{"formula": "distorted, bare (100) slab of cubic TaN", "case": "C atom (bonded to 2 H, N and C; one of 4 alike) of intact adsorbed SiH2(NEt2)2, adsorbate coverage of 0.65 per nm²", "xc": "r2SCAN on r2SCAN+rVV10 geometries", "remark": "the thin slab distorts; the surface is metastable, as it has a lower form; the hole is probably overscreened in this small cell", "q_Bader(C) with the core hole (hole charge included) [e]": -0.76, "adsorbate Bader electron gain in the core-hole state (overstates charge transfer)": 0.44}
{"formula": "α-cristobalite SiO2(101) surface with 2.4 OSi(CH3)3 and 2.4 OH groups per nm²", "case": "C atom (in a molecule with no bond to the surface; bonded to 2 O and C) of intact adsorbed tBuCOOH, adsorbate coverage of 0.61 per nm²", "xc": "r2SCAN on r2SCAN+rVV10 geometries", "remark": "one of several forms of this termination; at best metastable, as a reacted form is lower", "Bader charge on C in the ground state [e]": 1.57, "q_Bader(C) with the core hole (hole charge included) [e]": 0.46, "adsorbate Bader electron gain in the core-hole state (overstates charge transfer)": 0.09}
{"formula": "clean (11-20) surface of the 4H polytype of SiC", "case": "surface C atom (bonded to 3 Si, and to C of the adsorbate; level with the adsorbate-free surface's top heavy atom) beside reacted acetylacetone (enol) (split into C5H7O2 (on C and Si) and H (on C)), adsorbate coverage of 0.93 per nm²", "xc": "r2SCAN on r2SCAN+rVV10 geometries", "remark": "other products may be lower", "Bader charge on C in the ground state [e]": -2.02, "q_Bader(C) with the core hole (hole charge included) [e]": -2.01}
{"formula": "bare Ta(110)", "case": "C atom (bonded to 3 H and Si, and to Ta of the surface) of intact adsorbed SiMe3(NHSiMe3), coverage 0.81 per nm²", "xc": "r2SCAN on r2SCAN+rVV10 geometries", "Bader charge on C in the ground state [e]": -0.81, "q_Bader(C) with the core hole (hole charge included) [e]": -1.52, "adsorbate Bader electron gain in the core-hole state (overstates charge transfer)": 0.49}
{"formula": "bare Ru(0001) slab", "case": "C atom (bonded to H and 2 C, and to Ru of the surface; C-C 1.44 to 1.45 Å, C-surface Ru 2.42 Å) of intact adsorbed Mo(C6H6)2, adsorbate coverage of 0.99 per nm²", "xc": "r2SCAN on r2SCAN+rVV10 geometries", "remark": "partly dissociated, with a bond stretched by over 18%; at best metastable, as a reacted form is lower", "Bader charge on C in the ground state [e]": -0.19, "q_Bader(C) with the core hole (hole charge included) [e]": -1.20, "adsorbate Bader electron gain in the core-hole state (overstates charge transfer)": 0.89}
{"formula": "bare Mo(110) slab", "case": "C atom (bonded to O and Co, and to 3 Mo of the surface; one of 4 alike) of intact adsorbed dicobalt hexacarbonyl tert-butylacetylene, adsorbate coverage of 0.65 per nm²", "xc": "r2SCAN on r2SCAN+rVV10 geometries", "remark": "partly dissociated, with a bond stretched by over 18%", "Bader charge on C in the ground state [e]": 0.10, "q_Bader(C) with the core hole (hole charge included) [e]": -0.53, "adsorbate Bader electron gain in the core-hole state (overstates charge transfer)": 1.07, "difference between the highest and lowest initial-state C 1s shifts of like atoms [eV]": 0.26}
{"formula": "bare Al(111) slab", "case": "C atom (in C4H10AlO; bonded to 3 H and Al) of the adsorbed product of the step AlMe2(OiPr) → AlMe(OiPr)* + Me*, adsorbate coverage of 0.91 per nm²", "xc": "r2SCAN on r2SCAN+rVV10 geometries", "remark": "the product may have lower forms; the hole is probably overscreened in this small cell", "q_Bader(C) with the core hole (hole charge included) [e]": -1.36, "adsorbate Bader electron gain in the core-hole state (overstates charge transfer)": 1.12}